DFT results

* amorphous Ga₂O₃ (a-Ga₂O₃), O atom (bonded to 3 Ga; 2.10 Å from the defect) at interstitial H (charge -1; as a hydroxyl; nearest metals Ga at 2.4 Å, Ga at 2.5 Å, Ga at 2.8 Å, Ga at 3.0 Å and Ga at 3.0 Å): r2SCAN (remark: not checked against measurements; a learned potential made the glass; metals trap two of the electrons; includes a lasting rearrangement of the glass; without the cell's charged background, about 0.2 eV higher per unit of positive charge; with the core hole its sign may differ) O 1s BE shift (initial state only) vs. mean O BE of the defect-free film 0.46 eV, O 1s binding energy shift in the initial-state approximation, relative to the same atom without the defect 0.07 eV
* amorphous phase of In-Ga-Zn-O with 2:1:2 cation stoichiometry, O atom (bonded to 1 In and 3 Zn; 2.95 Å from the defect) at interstitial H (charge -1; as H on metal; nearest metals Zn at 1.7 Å, Zn at 1.7 Å, In at 3.2 Å, In at 3.2 Å and Zn at 3.5 Å): r2SCAN (remark: not checked against measurements; a learned potential made the glass; usually not the lowest form at this charge; without the cell's charged background, about 0.2 eV higher per unit of positive charge; with the core hole its sign may differ) O 1s BE shift (initial state only) vs. mean O BE of the defect-free film -0.13 eV, O 1s binding energy shift in the initial-state approximation, relative to the same atom without the defect 0.05 eV